DFT results

| Compound | Space group | Theory | Remark | Result | experiment |
|---|---|---|---|---|---|
| Ta₃O₈ | #51 | r2SCANh | the magnetic order is undecided | largest local moment 0.22 μB; magnetic polarization J 0.08 T; E(lowest non-FM order) − E(FM) 2 meV per magnetic atom | - |
| Fe₅Co₆Al | #139 | r²SCAN | - | largest local moment 3.09 μB; magnetic polarization J 2.11 T; absolute DOS spin polarization at EF 50 %; E(lowest non-FM order) − E(FM) 154 meV per magnetic atom | - |
| Nd2Ni2Cl | P63/mmc | r²SCAN | 4f moments left out; the magnetic order is undecided | largest local moment 0.32 μB; magnetic polarization J 0.00 T; absolute DOS spin polarization at EF 0.00 %; E(lowest non-FM order) − E(FM) 0.0 meV per magnetic atom | - |
| TiV₂O₄ | #74 | r2SCAN+U | - | largest local moment 2.11 μB; magnetic polarization J 0.00 T; E(lowest non-FM order) − E(FM) -212.9 meV per magnetic atom | - |
| Ba₃Fe₂Ge₄O₁₄ | #5 | r2SCAN+U | - | largest local moment 3.94 μB; magnetic polarization J 0.00 T; E(lowest non-FM order) − E(FM) -85 meV per magnetic atom | - |
| Y₃Te₂ | #166 | r²SCAN | the magnetic order is undecided | largest local moment 0.16 μB; magnetic polarization J 0.00 T; absolute DOS spin polarization at EF 0.00 %; E(lowest non-FM order) − E(FM) 0.0 meV per magnetic atom | - |
| CuMo2O7 | P2/c | r2SCAN+U | - | largest local moment 0.76 μB; magnetic polarization J 0.00 T; E(lowest non-FM order) − E(FM) -7 meV per magnetic atom | - |
| GdCu₆O₈I | #225 | r2SCAN+U | the magnetic order is undecided | largest local moment 6.85 μB; magnetic polarization J 0.17 T; absolute DOS spin polarization at EF 100 %; E(lowest non-FM order) − E(FM) -2 meV per magnetic atom | - |
| MnFe₁₄Al | #65 | r²SCAN | - | largest local moment 3.13 μB; magnetic polarization J 2.40 T; absolute DOS spin polarization at EF 53 %; E(lowest non-FM order) − E(FM) 12 meV per magnetic atom | - |
| Mn₂FeAl₃ | #12 | r²SCAN | - | largest local moment 3.19 μB; magnetic polarization J 0.00 T; absolute DOS spin polarization at EF 0.00 %; E(lowest non-FM order) − E(FM) -32 meV per magnetic atom | - |
| Fe₆Si₂B | #189 | r²SCAN | - | largest local moment 2.45 μB; magnetic polarization J 1.61 T; absolute DOS spin polarization at EF 47 %; E(lowest non-FM order) − E(FM) 61 meV per magnetic atom | - |
| Y₄NiMn₃O₁₂ | #2 | r2SCAN+U | - | largest local moment 3.34 μB; magnetic polarization J 0.68 T; E(lowest non-FM order) − E(FM) 9 meV per magnetic atom | - |
| WMnB₂ | #38 | r²SCAN | - | largest local moment 2.60 μB; magnetic polarization J 0.00 T; absolute DOS spin polarization at EF 0.00 %; E(lowest non-FM order) − E(FM) -53 meV per magnetic atom | - |
| Hf₂Fe₃Si | #194 | r²SCAN | - | largest local moment 2.08 μB; magnetic polarization J 0.61 T; absolute DOS spin polarization at EF 14 %; E(lowest non-FM order) − E(FM) 10 meV per magnetic atom | - |
| Ca₄GdBi₃ | #188 | r²SCAN | - | largest local moment 7.45 μB; magnetic polarization J 0.00 T; absolute DOS spin polarization at EF 0.00 %; E(lowest non-FM order) − E(FM) -12 meV per magnetic atom | - |
| BaMn₂Ru₄O₁₁ | #9 | r2SCAN+U | the magnetic order is undecided | largest local moment 3.86 μB; magnetic polarization J 0.00 T; E(lowest non-FM order) − E(FM) -51 meV per magnetic atom | - |
| ZrFe₃Ge₂ | #194 | r²SCAN | - | largest local moment 2.82 μB; magnetic polarization J 0.00 T; absolute DOS spin polarization at EF 0.00 %; E(lowest non-FM order) − E(FM) -51 meV per magnetic atom | - |
| CrNb(P2O7)2 | P1 | r2SCAN+U | the magnetic order is undecided | largest local moment 2.43 μB; magnetic polarization J 0.13 T; E(lowest non-FM order) − E(FM) 0.0 meV per magnetic atom | - |
| CuZnW₂O₈ | #1 | r2SCAN+U | - | largest local moment 0.70 μB; magnetic polarization J 0.00 T; E(lowest non-FM order) − E(FM) -3 meV per magnetic atom | - |
| MnPt₅ | #65 | r²SCAN | - | largest local moment 4.09 μB; magnetic polarization J 0.67 T; absolute DOS spin polarization at EF 23 %; E(lowest non-FM order) − E(FM) 5 meV per magnetic atom | - |
| Cu₂SeBr | #122 | HSE | - | largest local moment 0.26 μB; magnetic polarization J 0.13 T | - |
| ErMn3Fe3Sn6 | P6mm | r²SCAN | 4f moments left out | largest local moment 3.54 μB; magnetic polarization J 0.00 T; absolute DOS spin polarization at EF 0.00 %; E(lowest non-FM order) − E(FM) -23 meV per magnetic atom | - |
| Fe₃Si (triiron silicide) | #123 | r²SCAN | - | largest local moment 2.87 μB; magnetic polarization J 1.81 T; absolute DOS spin polarization at EF 19 %; E(lowest non-FM order) − E(FM) 17 meV per magnetic atom | Fe3Si (DO3, Fm-3m): ordered moment 2.2 μB (for Fe, Fe [B] site, 8 Fe neighbours); Fe3Si (Fm-3m): saturation magnetisation 1.24 T |
| Rb₂CuBr₅ | #123 | r2SCAN+rVV10 | - | largest local moment 0.29 μB; magnetic polarization J 0.00 T; E(lowest non-FM order) − E(FM) -9 meV per magnetic atom | - |
| Sc4GeSe2 | Cmcm | r²SCAN | the magnetic order is undecided | largest local moment 0.09 μB; magnetic polarization J 0.04 T; absolute DOS spin polarization at EF 10 %; E(lowest non-FM order) − E(FM) 1 meV per magnetic atom | - |
| L10 MnIr | - | r²SCAN | - | largest local moment 3.43 μB; magnetic polarization J 0.00 T; absolute DOS spin polarization at EF 0.00 %; E(lowest non-FM order) − E(FM) -181 meV per magnetic atom | - |
| LiAg₃O₄ | #65 | r²SCAN | - | largest local moment 0.21 μB; magnetic polarization J 0.00 T; absolute DOS spin polarization at EF 0.00 %; E(lowest non-FM order) − E(FM) -4 meV per magnetic atom | - |
| NiNb₂O₆ (nickel niobate) | #136 | r²SCAN | - | largest local moment 1.64 μB; magnetic polarization J 0.00 T; E(lowest non-FM order) − E(FM) -8 meV per magnetic atom | - |
| Ca₂V₃O₈ | #12 | r2SCAN+U | the magnetic order is undecided | largest local moment 0.81 μB; magnetic polarization J 0.22 T; E(lowest non-FM order) − E(FM) 0.0 meV per magnetic atom | - |
| Ti₄TaOs | #12 | r²SCAN | the magnetic order is undecided | largest local moment 0.25 μB; magnetic polarization J 0.00 T; absolute DOS spin polarization at EF 0.00 %; E(lowest non-FM order) − E(FM) -2 meV per magnetic atom | - |
| cubic rubidium nickel fluoride | - | r2SCAN+U | - | largest local moment 1.75 μB; magnetic polarization J 0.00 T; E(lowest non-FM order) − E(FM) -63 meV per magnetic atom | RbNiF3 (P63/mmc): saturation magnetisation 0.125 T |
| Tc₃Fe₁₃ | #38 | r²SCAN | - | largest local moment 2.76 μB; magnetic polarization J 1.96 T; absolute DOS spin polarization at EF 20 %; E(lowest non-FM order) − E(FM) 62 meV per magnetic atom | - |